DFT results

Q: What does r2SCAN give for monoclinic SnLi4GeO6 [C2]?
A: The average volume per atom is 9.2 Å3/atom.

Q: What does r²SCAN+rVV10 give for TlAcSe2 [R-3m]?
A: The splitting of the top two valence bands is 0.94 eV.